First-principles data

HSE06 + SOC run on monoclinic GaC4N2H4Cl3 (space group No. 15), hole carriers finished: thermoelectric power at room temperature and a carrier density of 1e+18 cm⁻³ = 747 μV K⁻¹, thermoelectric power at room temperature and a carrier density of 1e+19 cm⁻³ = 549 μV K⁻¹, thermoelectric power at room temperature and a carrier density of 1e+20 cm⁻³ = 351 μV K⁻¹, thermoelectric power at room temperature and a carrier density of 1e+21 cm⁻³ = 155 μV K⁻¹
r²SCAN with HSE06 band edges run on HfTiO4 (space group I41/a), Nb on Hf's site (remark: further charges may be stable) finished: classical barrier height E_b for nonradiative h⁺ capture at q = 0 = 2.82 eV
r²SCAN with HSE06's shift run on Ga23Se70Te7 glass finished: theoretical Tauc gap = 1.294 eV
r2SCAN run on tetragonal BaCa2LaNi (space group No. 123) finished: product of resistivity and electron mean free path along the least favourable axis = 42.5 ×10⁻¹⁶ Ω m²